Computed values

With r2SCAN, we obtain for a neutral strontium vacancy in tetragonal MoSrO4 (24-atom cell) a calculated widest gap near the Fermi level of 3.526 eV and a calculated gap between filled and empty levels of 0.000 eV.

With HSE06@PBE, we obtain for a film with its surfaces parallel to the (101) planes of PtS (platinum sulfide) (about 9 Å thick) an electron affinity of 4.9 eV.

With PBE0@PBE, we obtain for a sheet of HfZrSe4 (C2/m) (2 layers) (remark: doubtful: the step to a band edge, which was taken from another method's bands, may not hold here) an electron affinity of 4.5 eV.

With revPBE, we obtain for the Ni-Co-Al compound NiCoAl (F-43m, No. 216) (remark: doubtful: it includes the strain energy of another functional's geometry) a formation energy of 0.1 eV per atom.